Calculated properties

Crystal  System  Theory  Remark  Result
the gas-phase dissociative electron attachment e⁻ + MgH(OH) → MgH + OH⁻  -  r2SCAN-D4//ωB97X-D3(BJ)  not checked against measurements  thermodynamic threshold energy at 0 K 2.93 eV
Co at the Σ9 (114)[1-10] symmetric tilt grain boundary in fcc Cu  one solute atom per 1.08 nm²  GGA-PBEsol  only its sign in r2SCAN was checked against measurements  solute-induced change in the work of separation per solute atom in the Rice-Wang model, lowest-energy site on either fracture surface (negative = embrittling) 0.22 eV